Calculated properties

Ba1 H1 I1 (P4/nmm) was studied in r2SCAN+rVV10, where its r.m.s. amplitude of thermal vibration of Ba along the c-axis at T = 298 K equals 0.128 angstrom, its root mean square atomic displacement (Ba, ⊥ c, 298 K) equals 0.103 angstrom, its r.m.s. amplitude of thermal vibration of H along the c-axis at T = 298 K equals 0.174 angstrom, its root mean square atomic displacement (H, ⊥ c, 298 K) equals 0.172 angstrom, its r.m.s. amplitude of thermal vibration of I along the c-axis at T = 298 K equals 0.129 angstrom and its root mean square atomic displacement (I, ⊥ c, 298 K) equals 0.121 angstrom.